Computed values

| crystal | space group | case | theory | remark | result |
|---|---|---|---|---|---|
| HfSn2Se6 | C2/m | sheet, 1 layer | PBE+D3(BJ) | - | ionization potential (IP) 5.8 eV |
| tetragonal ThAu2Al2 | P4/nmm | La atom occupying a Th lattice site (La_{Th}), dopant: La, 25% | DFT-LDA | doubtful | DOS within ~0.4 eV of E_F 0.447 states/eV per atom |
| epsilon-FeSi | P213 | (001) surface, 8.8 Å film | DFT (PBE) | doubtful: it includes the strain energy of another functional's geometry | surface energy σ 2.4 J/m2 |
| monoclinic Ge4S2SeTe | Pm | neutral vacancy on the S sublattice (V_{S}) (site 1 of 2), 32-atom supercell, referenced to the pure elements | DFT (PBEsol) | doubtful: it includes the strain energy of another functional's geometry | formation energy E_f 2.4 eV |
| monoclinic InGaAl2SbAs3 | Pm | - | PET-OMat-S (machine-learned potential) | - | polycrystalline longitudinal sound velocity 4.556 km/s; v_t (polycrystal) 2.598 km/s; Debye temperature derived from elastic moduli 287.9 K |
| germanium telluride | - | (11-20)-oriented film, thickness of about 10 Å, with substitution of the outermost Ge by Cd | DFT (PBEsol) | - | workfunction 4.6 eV |
| monoclinic GeSi3O8 | P2/m | neutral vacancy on the Si sublattice (V_{Si}) (site 1 of 2), 48-atom supercell, referenced to the pure elements | MACE-MPA-0 (machine-learned potential) | - | formation energy E_f 13.2 eV |
| trigonal NbMoSSe3 | P3m1 | neutral vacancy on the Nb sublattice (V_{Nb}), 24 atoms per supercell | PBE+D3(BJ) | doubtful: the average over energy may be far from the value at the Fermi level itself, and can even change the other way | DOS within ~0.4 eV of E_F 0.313 states/eV per atom |